First-principles data

## CdYAuGa (space group F-43m)
M11-L results
remark: doubtful
average DOS within approximately ±0.2 eV of the Fermi level: 0.339 states/eV per atom
average Fermi velocity: 6.636 10⁵ m/s

## MgZnIn (space group P-62m), lattice parameters set to MgZnAl values
revTPSS results
average DOS within approximately ±0.2 eV of the Fermi level: 0.334 states/eV per atom

## MgHfZn (space group P4/nmm)
BLYP results
average DOS within approximately ±0.2 eV of the Fermi level: 0.584 states/eV per atom

## Zr2PdAs3 (space group P-4m2)
PBEsol results
average DOS within approximately ±0.2 eV of the Fermi level: 0.406 states/eV per atom
isotropic shear modulus μ (Hill approximation): 43.48 GPa
E_Hill: 117.7 GPa
c11: 187.2 GPa
c12: 125.3 GPa
c13: 95.56 GPa